vdW-DF2 gives the (110) surface of Pt3Cu (space group P4/mmm) (7.7 Å film) a work function of 5.78 eV.
r2SCAN+rVV10 gives a tetragonal ScHfCoZn(110) slab (space group P4mm) (4.5 Å film) a computed energy band gap of 0.00 eV.
TASK gives hexagonal Ti$_2$Si (space group P6$_3$/mmc) a computed energy band gap of 0.00 eV.
MS0 gives orthorhombic PtPd$_{14}$Bi (space group Amm2) a density of electronic states g(E) within roughly 0.4 eV on either side of the Fermi level of 1.417 states/eV per atom.
PBEsol0 gives neutral V$_{As}$ (site 4 of 5) in monoclinic GaAl$_5$As$_5$Sb (space group Pm) (48-atom cell) a computed maximum gap around the Fermi energy of 1.055 eV, a computed electronic gap between occupied and empty levels of 1.055 eV, a total spin moment per cell of 1 μ_B and a maximum spin magnetic moment on a single atom of 0.056 μ_B.
r²SCAN gives a substitutional As impurity at the Se site (site 4 of 4) in Mo3ReSe8 (space group Imm2) (substitution level 1/16) a density of electronic states g(E) within roughly 0.4 eV on either side of the Fermi level of 0.203 states/eV per atom.
HSE06 gives RbKSc2S4 (space group P-6m2) a computed maximum gap around the Fermi energy of 2.816 eV and a computed electronic gap between occupied and empty levels of 2.816 eV.
PET-OMat-S (machine-learned potential) predicts that neutral V$_{Ti}$ (site 3 of 3) in triclinic HfTi$_5$N$_4$ (space group P-1) (30-atom cell, from the pure elements) has an energy of formation of 3.11 eV.
HSE06 predicts that a (110) slab of V$_5$Cr$_3$ (about 8 Å thick, with Fe for the outermost Cr) has a computed energy band gap of 0.00 eV.
HSE12s gives cubic NbMo$_3$ (space group Fm-3m) a computed energy band gap of 0.00 eV.
r²SCAN predicts that a neutral Ba vacancy in BaCu2In (space group R-3m) (32-atom cell) has a density of electronic states g(E) within roughly 0.4 eV on either side of the Fermi level of 0.521 states/eV per atom.
r²SCAN predicts that cubic PdF$_2$ (space group Pa-3) has a density of electronic states g(E) within roughly 0.4 eV on either side of the Fermi level of 0.735 states/eV per atom.
PET-OMat-S (machine-learned potential) predicts that CsBiSTe (space group R3m) (remark: without LO-TO splitting) has a highest phonon wavenumber at q = 0 (without LO–TO splitting) of 194 cm^-1.
optB88-vdW+U gives Lu$_{V}$ in AlB2-type VB$_2$ (1 in 8) a density of electronic states g(E) within roughly 0.4 eV on either side of the Fermi level of 0.386 states/eV per atom.
r²SCAN gives orthorhombic NbCo (space group Pmma) a unit-cell edge length a of 4.344 angstrom, a unit cell dimension b of 2.730 angstrom, a c of 4.693 angstrom, a mass per unit volume of 9.060 g cm⁻³, an average nearest-neighbor distance of 2.588 angstrom and an average distance between Co and its 12 nearest neighbours of 2.693 angstrom.
PBEsol predicts that neutral Co$_{Ni}$ in tetragonal Co$_2$PtNi (space group P4/mmm) (32-atom cell) has a density of electronic states g(E) within roughly 0.4 eV on either side of the Fermi level of 1.151 states/eV per atom, a DOS spin polarization near E$_F$ of -57.86 %, a total spin moment per cell of 37.93 μ_B and a maximum spin magnetic moment on a single atom of 1.802 μ_B.
PBEsol predicts that the (11-20) surface of NdAlH6 (space group R-3m) (15.7 Å film) (remark: doubtful) has an ionisation energy of 4.79 eV.
HSE06 predicts that TaN (space group P-62m) has a computed energy band gap of 0.00 eV. Experimentally, TaN (P-62m) has a band gap of 0 eV (ε, hexagonal, a metal, no gap).
rev-vdW-DF2 gives As substituting for Se (site 1 of 3) in WMoSe3Te (space group P-3m1) (1 in 24) a computed electronic gap between occupied and empty levels of 0.000 eV.
r2SCAN+D3(BJ) predicts that an orthorhombic BaSnS$_3$(001) slab (space group Pnma) (21.8 Å film) has an ionisation energy of 4.93 eV.
optB88-vdW predicts that neutral V$_{Hf}$ in tetragonal HfCuAl$_5$ (space group P4/mmm) (28-atom cell) has a density of electronic states g(E) within roughly 0.4 eV on either side of the Fermi level of 0.383 states/eV per atom.
PBEsol+SOC gives the (100) surface of BaPdAlSi2 (space group I-4m2) (4.3 Å film) a work function of 3.26 eV.
HSE06 gives Mg2CdZnO4 (space group Pm) a computed maximum gap around the Fermi energy of 2.772 eV and a computed electronic gap between occupied and empty levels of 2.772 eV.
PBEsol predicts that monoclinic Y$_4$SnPTe$_2$ (space group P2/m) has a density of electronic states g(E) within roughly 0.4 eV on either side of the Fermi level of 0.318 states/eV per atom.